Calculated properties

Formula, Space group, Functional, R2SCAN gap without the coupling [eV]
KLi2CuI4, "I-42m, tetragonal", r2SCAN, 3.17
RbPt2S3, "R-3m, rhombohedral", r2SCAN, 1.45
CaYPS, "R3m, rhombohedral", r2SCAN, 0.89
KAcZnS3, "P21/m, monoclinic", r2SCAN, 3.02
La3BiTe3, "R-3, rhombohedral", r2SCAN, 0.69
LiYHfS4, "Imma, orthorhombic", r2SCAN, 1.70
Li2MgCdCl6, "R3, rhombohedral", r2SCAN, 4.66
(C8H14N2)Br2, "P-1, triclinic", r2SCAN, 3.89
HgO2, "C2/m, monoclinic", r2SCAN, 0.74
C9H14N2O6, "P21, monoclinic", r2SCAN, 4.74
tarbuttite (Zn2(PO4)(OH)), -, r2SCAN, 4.01
Rb2SrCaBr6, "P21/c, monoclinic", r2SCAN, 5.41
AuAlS2, "C2/c, monoclinic", r2SCAN, 2.99
Cu2SnS2, "Pm, monoclinic", r2SCAN, 0.69
NbOI2Cl, "C2, monoclinic", r2SCAN, 1.33
Pb3Zr2TiO9, "Cm, monoclinic", r2SCAN, 3.10
RbPbAsCl6, P312, r2SCAN, 3.40
Zr(PO4)F, "C2/c, monoclinic", r2SCAN, 4.92
C24H24N10O8Zn, "P-1, triclinic", r2SCAN, 2.41
Sr3Hf2O7, "Ccce, orthorhombic", r2SCAN, 4.81
C18H18Br2O10, "P-1, triclinic", r2SCAN, 2.99
KCdBr2F, P21/m, r2SCAN, 3.86
C10H16Ag2I4N4, "P-1, triclinic", r2SCAN, 2.97
Mg4Se3S, "Pmn21, orthorhombic", r2SCAN, 3.56
Na5P3O10, "C2/c, monoclinic", r2SCAN, 5.45
Cu2WSe4, "P-42m, tetragonal", r2SCAN, 1.10
K2NaGaP2, "Ibam, orthorhombic", r2SCAN, 1.85
Cs3AlTe3, "P21/c, monoclinic", r2SCAN, 2.67
Sr2YInS5, "Cmc21, orthorhombic", r2SCAN, 2.30
KNa2PS4, "I-42m, tetragonal", r2SCAN, 2.95
TlAgTe, "Pnma, orthorhombic", r2SCAN, 0.87
CsLaMgBr6, "P-31c, trigonal", r2SCAN, 4.55